First-principles data

niobium carbide Nb2C (#164) by DFT (PBE) -> density of states within about 0.4 eV of the Fermi level 0.500 states/eV per atom
TiVTe4, Bi substituting for Te (next to 1 Ti and 2 V) in a sheet, 1 in 24 by r2SCAN meta-GGA -> density of states within about 0.4 eV of the Fermi level 0.466 states/eV per atom, spin polarisation near the Fermi level 37.21 %, net spin moment of the cell 9.421 μB, largest spin moment on one atom 1.653 μB
Sr-Mg compound Sr7Mg (#187) by r2SCAN meta-GGA (remark: doubtful) -> density of states within about 0.4 eV of the Fermi level 1.192 states/eV per atom
Nb2AsP (#44) by DFT (PBE) (remark: doubtful: the average over energy may be far from the value at the Fermi level itself, and can even change the other way) -> density of states within about 0.4 eV of the Fermi level 0.293 states/eV per atom
tantalum tungsten titanium carbide TaWTi6C8 (#10) by DFT (PBEsol) -> density of states within about 0.4 eV of the Fermi level 0.263 states/eV per atom, energy of mixing from WTi3C4 and TaTi3C4 in the R-3m structure 0.324 meV/atom
Pt2Se3Te (P3m1), I substituting for Se (site 2 of 3), 16.7% I by optB88-vdW -> density of states within about 0.4 eV of the Fermi level 0.423 states/eV per atom
hcp Mg, neutral vacancy, calculated in a cell of 36 atoms by DFT (PBEsol) -> density of states within about 0.4 eV of the Fermi level 0.409 states/eV per atom
Sr-Mg-Ti compound SrMg4Ti (#187), neutral Sr vacancy, calculated in a cell of 36 atoms by DFT-LDA (remark: doubtful) -> density of states within about 0.4 eV of the Fermi level 0.943 states/eV per atom, net spin moment of the cell 5.041 μB
infinite-layer CaCuO2, neutral Ca vacancy, calculated in a cell of 32 atoms by optB88-vdW -> density of states within about 0.4 eV of the Fermi level 0.256 states/eV per atom
Ti6C5N (#164), Hf incorporated on the Ti sublattice (site 3 of 3), Hf doping level: 16.7% by DFT (PBE) -> density of states within about 0.4 eV of the Fermi level 0.212 states/eV per atom
thorium germanide ThGe2 (#65) by rev-vdW-DF2 -> density of states within about 0.4 eV of the Fermi level 0.424 states/eV per atom
Zr6Co4GeSi5 (#8) by DFT (PBE) -> density of states within about 0.4 eV of the Fermi level 0.752 states/eV per atom